With LDA, we obtain for the (001) surface of Co3Se4 in C2/m (15.8 Å film) (remark: doubtful: it includes the strain energy of another functional's geometry) an E_surf of 1.55 J/m2.

Calculations on the (100) facet of Ge3SiTi2 in C2 (film thickness 8.6 Å) with PBEsol yield a mean nearest-neighbor separation of 2.566 angstrom, a geometric slab thickness excluding atomic radii of 6.764 angstrom and a shortest nearest-neighbor distance of 2.517 angstrom.